Calculated properties

TiWMo₂Al₁₂ (space group #2)
functional: PBE
remark: doubtful: the cell and its end members may not have kept one structure
energy of mixing from TiMoAl6 and WMoAl6 in the C2/m structure: -14.82 meV/atom